Computed values

RPBE-D3//r²SCAN+rVV10 gives MeOH adsorbed on amorphous SiO2 with 4.1 OH per nm² (intact molecule, surface coverage 0.69 nm^-2) (remark: the same calculation in r2SCAN+rVV10 missed its lab check; one small patch, and a learned potential made the glass; the surface is metastable, as it has a lower form) an adsorption energy (negative if bound) of -0.80 eV.

RPBE//rev-vdW-DF2 gives AlH3(N(CH3)3) adsorbed on Al-terminated θ-CuAl2(001) precovered with 21.9 Cu per nm² (A = 1.46 nm²) (remark: the same calculation in rev-vdW-DF2 missed its lab check on clean surfaces; the surface itself rearranges; the layer rearranges into a lower form than its reference; an adsorbed state may be short-lived; it may split as it lands; the layer has a lower arrangement that the search missed; the layer is metastable) an adsorption energy E_ads (negative = bound) of -1.55 eV and a weakening of adsorption relative to the clean surface (positive if weaker) of -0.51 eV.

optB88-vdW//rev-vdW-DF2 predicts that SiCl2 surface species on a Mo5Si3(110) slab with silicon termination (remark: the same calculation in rev-vdW-DF2 missed its lab check) has an adsorption energy E_ads (negative = bound) of -2.55 eV and an energy of formation from HCl(g), SiH4(g) and H2(g) of -2.81 eV.

RPA+rSE@PBEsol//r²SCAN+rVV10 predicts that MoO2Cl2 on OH/H-terminated Si(100)-(2×1), one of each per dimer, with the OH groups all on one side of the dimer row (intact molecule, surface coverage 0.85 nm^-2) (remark: not checked against measurements; at best metastable, as a reacted form is lower in r2SCAN+rVV10) has an adsorption energy (negative if bound) of -1.11 eV.

HSE06-D3//r²SCAN+rVV10 gives Br2 adsorbed on the hydroxylated α-Al2O3 (0001) surface (15.3 bridging OH nm⁻²) (intact molecule, surface coverage 0.73 nm^-2) (remark: not checked against measurements) an adsorption energy (negative if bound) of -0.74 eV.

RPBE-D3//r²SCAN+rVV10 gives TaCl5 on Si0.5Ge0.5(100) with Si–OH and Ge–H on every dimer, arranged on alternate sides of the row (intact molecule, surface coverage 0.82 nm^-2) (remark: not checked against measurements; one random arrangement of the alloy) an adsorption energy (negative if bound) of -1.17 eV.

rev-vdW-DF2//r²SCAN+rVV10 predicts that ZrCp(NMe2)3 adsorbed on Ge(100)-(2×1), with one Cl on each dimer atom (intact molecule, surface coverage 0.78 nm^-2) (remark: not checked against measurements; the gap nearly closes, so it's sensitive to the cell and method; at best metastable, as a reacted form is lower in r2SCAN+rVV10) has an adsorption energy (negative if bound) of -0.66 eV.

rev-vdW-DF2 gives CH3F on clean Cu(111) (intact molecule, surface coverage 1.14 nm^-2) (remark: the same calculation in r2SCAN+rVV10 missed its lab check) an adsorption energy (negative if bound) of -0.19 eV.

r²SCAN+rVV10//rev-vdW-DF2 predicts that MoOCl4 on the (110) surface of molybdenum precovered with 10.7 hydrogen atoms per nm² (A = 1.12 nm²) (remark: the same calculation in rev-vdW-DF2 missed its lab check on clean surfaces; an adsorbed state may be short-lived; it may split as it lands) has an adsorption energy E_ads (negative = bound) of -4.96 eV and a weakening of adsorption relative to the clean surface (positive if weaker) of 1.84 eV.

r²SCAN+rVV10 gives Hf(OMe)4 adsorbed on Ru(0001), with a full layer of H in fcc hollows (intact molecule, surface coverage 0.99 nm^-2) (remark: not checked against measurements; counts from the monomer, though the vapour can be largely dimers) an adsorption energy (negative if bound) of -0.81 eV.

RPBE//rev-vdW-DF2 gives Co(acac)3 adsorbed on Co/Si-terminated CoSi(100) (acac: acetylacetonate) (remark: the same calculation in rev-vdW-DF2 missed its lab check) an adsorption energy E_ads (negative = bound) of 0.79 eV and a formation energy ΔEf with respect to solid cobalt and gaseous CH4, H2O and H2 of 19.94 eV.

RPBE-D3//r²SCAN+rVV10 gives SiH3(NiPr2) adsorbed on hydroxylated wurtzite ZnO(10-10), with 3.0 terminal OH, 3.0 bridging OH and 3.0 H2O per nm² (intact molecule, surface coverage 0.75 nm^-2) (remark: not checked against measurements; at best metastable, as a reacted form is lower in r2SCAN+rVV10) an adsorption energy (negative if bound) of -0.66 eV.

RPA+rSE@PBEsol//r²SCAN+rVV10 predicts that HCl adsorbed on β-Si3N4(10-10) with 4.5 NH2 and 4.5 NH per nm² (coverage 0.76 per nm², intact) (remark: not checked against measurements; at best metastable, as a reacted form is lower in r2SCAN+rVV10) has an adsorption energy (negative if bound) of -0.19 eV.

optB88-vdW//rev-vdW-DF2 predicts that HCl on the (111) surface of rhodium precovered with 6.0 iodine atoms per nm² (A = 1.01 nm²) (remark: the same calculation in rev-vdW-DF2 missed its lab check on clean surfaces) has an adsorption energy E_ads (negative = bound) of -0.45 eV.

RPBE-D3//r²SCAN+rVV10 gives atomic F adsorbed on a free monolayer of WS2 (coverage 0.72 per nm²) (remark: not checked against measurements) an adsorption energy (negative if bound) of -1.38 eV and an adsorption energy using one-half the total energy of free F2 as the zero of -0.40 eV.

r²SCAN+rVV10 predicts that EtSH adsorbed on GaN(0001), with NH2 on three in four of the top Ga atoms and NH3 on the rest (intact molecule, surface coverage 0.95 nm^-2) (remark: not checked against measurements; the slab has an unscreened polarization field) has an adsorption energy (negative if bound) of -0.40 eV.

RPBE-D3//r²SCAN+rVV10 gives B2H6 on fluorinated monoclinic HfO2(-111) with 18.3 F/nm² (intact molecule, surface coverage 0.76 nm^-2) (remark: not checked against measurements; the surface is metastable, as it has a lower form) an adsorption energy (negative if bound) of -0.20 eV.

RPBE-D3//r²SCAN+rVV10 predicts that pyridine adsorbed on hydroxylated hexagonal La2O3(0001), with 10.0 OH per nm² (intact molecule, surface coverage 0.83 nm^-2) (remark: not checked against measurements; one of several forms of this termination; the surface is metastable, as it has a lower form) has an adsorption energy (negative if bound) of -0.60 eV.

HSE06-D3//r²SCAN+rVV10 gives adsorbed Cl atom on amorphous InGaZnO4 (6.9 OH/nm²) (surface concentration 0.86E14 cm-2) (remark: not checked against measurements; one small patch, and a learned potential made the glass; the surface is metastable, as it has a lower form) an adsorption energy (negative if bound) of -1.15 eV and an adsorption energy using one-half the total energy of free Cl2 as the zero of 0.17 eV.

r²SCAN+rVV10//rev-vdW-DF2 predicts that HCl adsorbed on Ni/Si-terminated NiSi(111) precovered with 10.4 O per nm² (1.16 nm² cell) (remark: the same calculation in rev-vdW-DF2 missed its lab check on clean surfaces; the surface itself rearranges; the layer rearranges into a lower form than its reference; the layer has a lower arrangement that the search missed; the search may have missed a lower arrangement of the layer; may include a further rebuilding of the surface) has an adsorption energy E_ads (negative = bound) of -0.40 eV.

ωB97M-V//r²SCAN+rVV10 predicts that NF3 on hydroxylated anatase TiO2(001) with 4.7 terminal OH per nm² (intact molecule, surface coverage 0.78 nm^-2) (remark: not checked against measurements; the real surface's reconstruction is left out; at best metastable, as a reacted form is lower in r2SCAN+rVV10) has an adsorption energy (negative if bound) of -0.26 eV.

RPBE gives atomic H adsorbed on bare IrO2(110) (coverage 0.83 per nm²) (remark: the same calculation in r2SCAN+rVV10 missed its lab check; the thin slab distorts) an adsorption energy (negative if bound) of -3.48 eV and an adsorption energy using one-half the total energy of free H2 as the zero of -1.19 eV.

r²SCAN+rVV10//rev-vdW-DF2 predicts that adsorbed SiH4 on tetragonal MoSi2(112) (Si termination, 7.3 O/nm² preadsorbed) (A = 1.24 nm²) (remark: the same calculation in rev-vdW-DF2 missed its lab check on clean surfaces; the surface itself rearranges; the layer rearranges into a lower form than its reference; the layer has a lower arrangement that the search missed; may include a further rebuilding of the surface) has an adsorption energy E_ads (negative = bound) of -0.31 eV and a weakening of adsorption relative to the clean surface (positive if weaker) of -0.09 eV.

r²SCAN+rVV10 gives Ti(NMe2)4 adsorbed on θ-TaN(0001), with a full layer of NH in the places of the next N (intact molecule, surface coverage 1.12 nm^-2) (remark: not checked against measurements; an idealized termination) an adsorption energy (negative if bound) of -0.89 eV.

rev-vdW-DF2 gives Al(N(CH3)2)(C2H5)2 adsorbed on Al-terminated Al3Ta(110) (remark: this method missed its lab check; some starts fell apart, so it may be short-lived) an adsorption energy E_ads (negative = bound) of -2.10 eV and a formation energy ΔEf with respect to solid aluminum and gaseous CH4, NH3 and H2 of 2.36 eV.

r²SCAN+rVV10//rev-vdW-DF2 gives Al(CH3)3* on Al/Ni-terminated NiAl(110) precovered with 3.2 CH2CHCH2/nm² (A = 0.94 nm²) (remark: the same calculation in rev-vdW-DF2 missed its lab check on clean surfaces) an adsorption energy E_ads (negative = bound) of -0.83 eV.

r²SCAN+rVV10//rev-vdW-DF2 predicts that the AlH2(N,N′-dimethylacetamidinato) adsorbate on Al/Co-terminated CoAl(110) (Me-amd: N,N'-dimethylacetamidinate) (remark: the same calculation in rev-vdW-DF2 missed its lab check; the slab's lower magnetic state isn't used) has an adsorption energy E_ads (negative = bound) of -4.25 eV and a formation energy ΔEf with respect to solid aluminum and gaseous CH4, NH3 and H2 of 0.51 eV.

rev-vdW-DF2 predicts that Zr(NEtMe)4 adsorbed on bare Pt(111) (coverage 0.60 per nm², intact) (remark: the same calculation in r2SCAN+rVV10 missed its lab check) has an adsorption energy (negative if bound) of -3.58 eV.

RPBE-D3//r²SCAN+rVV10 predicts that atomic H adsorbed on fluorinated bixbyite In2O3(111), with 10.1 F per nm² (surface concentration 0.56E14 cm-2) (remark: not checked against measurements; a self-trapped state could be lower; the gap nearly closes, so it's sensitive to the cell and method; one of several forms of this termination) has an adsorption energy (negative if bound) of -3.19 eV and an adsorption energy using one-half the total energy of free H2 as the zero of -0.90 eV.

r²SCAN+rVV10//rev-vdW-DF2 gives CO adsorbed on Si-terminated CoSi2(111) precovered with 16.1 Si per nm² (1.12 nm² cell) (remark: the same calculation in rev-vdW-DF2 missed its lab check on clean surfaces) an adsorption energy E_ads (negative = bound) of -0.32 eV and a weakening of adsorption relative to the clean surface (positive if weaker) of 1.43 eV.